Simulation summary

Formula, Space group, Functional, Calculated minimum direct energy gap [eV]
thortveitite-type scandium digermanate, C2/m, DFT (LDA), 4.408